{"compound": "zinc-blende SiGe", "system": "Sn_Ge-Sb_Si associate, ordered alloy, charge state +1", "method": "r2SCAN", "remark": "such values missed their lab check; one k-point can split like atoms by about 0.3 eV", "initial-state Si 2p core-level shift (CLS) in binding energy vs. pristine bulk, mean over 3 atoms 3.2 Å from the defect centre [eV]": 0.14, "initial-state Ge 2p core-level shift (CLS) in binding energy vs. pristine bulk, mean over 3 atoms 3.3 Å from the defect centre [eV]": 0.55, "defect-induced change in the 2p binding energy of one germanium atom 4.1 Å from the center of the defect (initial-state model, relative to the perfect crystal) [eV]": 0.24, "initial-state Si 2p core-level shift (CLS) in binding energy vs. pristine bulk, mean over 5 atoms 4.2 Å from the defect centre [eV]": 0.30, "initial-state Ge 2p core-level shift (CLS) in binding energy vs. pristine bulk, mean over 3 atoms 5.0 Å from the defect centre [eV]": 0.18, "initial-state Si 2p core-level shift (CLS) in binding energy vs. pristine bulk, mean over 3 atoms 5.1 Å from the defect centre [eV]": 0.26}